Calculated properties

## Mg2GdCd5 [Cmcm, orthorhombic]
PBE+U results
lattice parameter a: 7.700 angstrom
b-axis lattice constant: 10.16 angstrom
cell parameter along the c axis: 9.648 angstrom

## tetragonal W5Si3, -1% uniaxial strain parallel to [001]
DFT-PBEsol results
lattice parameter a: 9.622 angstrom
cell parameter along the c axis: 4.889 angstrom
crystal density: 14.73 g/cm^3
average nearest-neighbor distance: 2.506 angstrom
minimum first-shell distance around W: 2.445 angstrom
distance from W to its farthest first-shell neighbor: 3.219 angstrom
experiment: unstrained W5Si3 (I4/mcm): density 14.4 g/cm³ (298 K); unstrained W5Si3 (body-centered tetragonal, I4/mcm): a = 9.64, c = 4.93 Å (X-ray diffraction)

## Hf3ZrS8 [P2/m, monoclinic]
PBE+D3(BJ) results
lattice parameter a: 8.485 angstrom
b-axis lattice constant: 3.609 angstrom
cell parameter along the c axis: 8.489 angstrom
crystal density: 5.662 g/cm^3
average nearest-neighbor distance: 2.536 angstrom
∠(a, c) of the conventional cell: 94.78 °

## Cd4Hg2SeS5 [P3m1, trigonal]
DFT-PBEsol results
lattice parameter a: 4.161 angstrom
cell parameter along the c axis: 20.37 angstrom
crystal density: 5.925 g/cm^3
average nearest-neighbor distance: 2.537 angstrom